Simulation summary

Calculations on a bilayer of boron phosphide on MoSSe (S-Mo-Se from the bottom) in AbA Bc stacking (sites lettered from the bottom, anions in capitals, strained to a common lattice) with r2SCAN+rVV10 (remark: not checked against measurements) yield a calculated band gap of 1.08 eV.

Calculations on C on Si's site next to interstitial H in 3C-SiC (F-43m) (3C polytype, charge 0, C3v symmetry, local vibrational mode: the 5th highest of 5, mostly of atoms other than the defect's H and C, in a phonon gap) with DFT-r2SCAN (remark: its lab check passed, but had no case like this) yield a Δω_harm (H→D at the defect) of -13.0 1/cm, a ν(H)/ν(D) (harmonic, H → D at the defect) of 1.020 and a Δω_harm (¹²C→¹³C at defect C) of -1.0 1/cm.

With rev-vdW-DF2//r2SCAN+rVV10, we obtain for the reaction O-H* + O-SiH(NMe2)2* → (O)2SiH(NMe2)* + HNMe2 (later ligand exchange; following O-H* + SiH(NMe2)3 → O-SiH(NMe2)2* + HNMe2; the grafted Si is bonded to one O of the surface) on OH- and H-passivated Si(100)-2×1 with one of each per dimer, lined up on opposite sides of the dimer row (1.18 nm² cell) (remark: not checked against measurements; may be largely strain) an energy of the separated products relative to the initial state of 0.36 eV, a reaction energy with the products still adsorbed of 0.04 eV and a desorption energy E_des of the gaseous product of 0.33 eV.

With r2SCAN ΔSCF, we obtain for B on Be's site next to Li on Be's site in wurtzite BeO (P63mc) (charge 0, atom: Li with 4 O at 1.80 to 1.86 Å, part of the defect) (remark: such values missed their lab check, which had only other elements) a Li 1s binding energy minus that of lithium substituting for beryllium in charge state -1 of 0.79 eV, an initial-state Li 1s binding-energy shift with respect to the Li_Be defect with charge -1 of 0.77 eV and a final-state contribution to the Li 1s core-level shift relative to Li on the Be site in charge state -1 of 0.02 eV.

Calculations on Mo(C6H6) adsorbed on O-precovered Mo(110) with 11.4 O atoms per nm² (1.75 nm² cell) with rev-vdW-DF2 (remark: the layer rearranges into a higher form than its reference, and a lower one may exist; the layer has a lower arrangement that the search missed) yield a total net Bader charge summed over the adsorbate atoms of 0.74 e, an adsorption-induced work function change of -1.10 eV and a highest harmonic vibrational frequency of the adsorbate of 3129 1/cm.

Calculations on the aqueous etch step in which F⁻ breaks the Si-O bond of Si(OH)F2-OH (3 further explicit waters, etchant at 1 mol/L, an alternative to the lowest path found, associative path) with r2SCAN-D4/SMD//B3LYP-D4 (remark: this method missed its lab check) yield a largest free energy barrier at 25 °C measured from the reactants or any preceding minimum of 69.1 kJ mol⁻¹.

Calculations on Rh(C2H4)2(acac) on Rh(111) with 5.1 C2H5 nm⁻² preadsorbed (1.57 nm² cell, acac: acetylacetonate) with RPBE//rev-vdW-DF2 (remark: the same calculation in rev-vdW-DF2 missed its lab check on clean surfaces; it may split as it lands; it binds differently on the clean surface) yield an adsorption energy relative to that on the clean surface (positive = destabilized) of -0.08 eV.

Calculations on table salt (NaCl) (Fm-3m, cubic) (in shear on (110) along [1-10], other stresses relaxed) with DFT-r2SCAN (remark: past the first instability in r2SCAN) yield a bond distance r_Na–Cl (bond with the largest elongation, shear strain 20.1%) of 3.196 Å, a bond distance r_Na–Cl (bond with the largest elongation, shear strain 21%) of 3.217 Å, a bond distance r_Na–Cl (bond with the largest elongation, shear strain 22.4%) of 3.252 Å, a bond distance r_Na–Cl (bond with the largest elongation, shear strain 24.5%) of 3.302 Å and a bond distance r_Na–Cl (bond with the largest elongation, shear strain 28%) of 3.387 Å.